First-principles data

1. polar orthorhombic hafnium dioxide (space group Pca21): DFT (r2SCAN) energy of formation -3.78 eV per atom [measured: HfO2 (phase not stated): formation enthalpy -271 kcal/mol (298 K)]
2. CoFe2GeTe2 (space group R3m): DFT (r2SCAN) energy of formation -0.10 eV per atom
3. FePd3Ga4 (space group R3): DFT (r2SCAN) energy of formation -0.45 eV per atom
4. Mn3InAl5 (space group P4/nmm): DFT (r2SCAN) energy of formation -0.21 eV per atom
5. Sr2Mn2O5 (space group Pbam): r2SCAN+U energy of formation -2.61 eV per atom
6. NiCoScF7 (space group P-1): r2SCAN+U energy of formation -3.07 eV per atom
7. Sc3AlCrN5 (space group Cm): DFT (r2SCAN) energy of formation -1.78 eV per atom
8. Au2GeMoO6 (space group P4/nmm): DFT (r2SCAN) energy of formation -1.12 eV per atom